crystal	case	theory	remark	result
amorphous InGaZnO₄	nearest metal to an H on metal at an O vacancy holding one H (charge +1)	LAK on r2SCAN geometries	such values missed their lab check, which had only other elements; a learned potential made the glass; some sites aren't minima in HSE06; some sites include a lasting rearrangement of the glass	size of the quadrupole coupling C_Q of ¹¹⁵In (mean over 9 sites where that is In) 254 MHz; size of the quadrupole coupling C_Q of ¹¹⁵In (lowest of 9 sites where that is In) 111 MHz; size of the quadrupole coupling C_Q of ¹¹⁵In (highest of 9 sites where that is In) 392 MHz; scatter (1σ) of the size of the quadrupole coupling C_Q of ¹¹⁵In (over 9 sites where that is In) 93 MHz; size of the quadrupole coupling C_Q of ¹¹⁵In (mean over the 4 sites where it's bonded to 4 O and 1 H) 292 MHz; size of the quadrupole coupling C_Q of ¹¹⁵In (mean over the 4 sites where it's bonded to 5 O and 1 H) 189 MHz
amorphous In-Ga-Zn oxide (In:Ga:Zn = 4:2:3)	nearest metal to an H on metal at an O vacancy holding one H (charge +1)	LAK on r2SCAN geometries	such values missed their lab check, which had only other elements; a learned potential made the glass	size of the quadrupole coupling C_Q of ¹¹⁵In (mean over 7 sites where that is In) 190 MHz; size of the quadrupole coupling C_Q of ¹¹⁵In (lowest of 7 sites where that is In) 149 MHz; size of the quadrupole coupling C_Q of ¹¹⁵In (highest of 7 sites where that is In) 238 MHz; scatter (1σ) of the size of the quadrupole coupling C_Q of ¹¹⁵In (over 7 sites where that is In) 38 MHz; size of the quadrupole coupling C_Q of ¹¹⁵In (mean over the 4 sites where it's bonded to 4 O and 1 H) 191 MHz; size of the quadrupole coupling C_Q of ¹¹⁵In (mean over the 3 sites where it's bonded to 5 O and 1 H) 190 MHz